Calculated properties

r2SCAN+rVV10//rev-vdW-DF2 gives cyclic C(CCH)CHCHCHCHCH adsorbed on the Mo(110) surface (remark: the same calculation in rev-vdW-DF2 missed its lab check on binding energies) a ΔG_ads (harmonic approximation, 200 °C, 10 Pa) of -4.71 eV, a ΔG_ads (harmonic approximation, 300 °C, 10 Pa) of -4.40 eV and a ΔG_ads (harmonic approximation, 400 °C, 10 Pa) of -4.09 eV.
rev-vdW-DF2 gives AlHF2(ads) on Ru(0001) (remark: this method missed its lab check on binding energies) a ΔG_ads (harmonic approximation, 200 °C, 10 Pa) of -1.15 eV, a ΔG_ads (harmonic approximation, 300 °C, 10 Pa) of -0.90 eV and a ΔG_ads (harmonic approximation, 400 °C, 10 Pa) of -0.66 eV.
RPBE//rev-vdW-DF2 predicts that Si-terminated hexagonal MoSi2(10-11) with adsorbed MoOBr2 (remark: the same calculation in rev-vdW-DF2 missed its lab check on binding energies) has a ΔG_ads (harmonic approximation, 200 °C, 10 Pa) of -1.22 eV, a ΔG_ads (harmonic approximation, 300 °C, 10 Pa) of -0.92 eV and a ΔG_ads (harmonic approximation, 400 °C, 10 Pa) of -0.61 eV.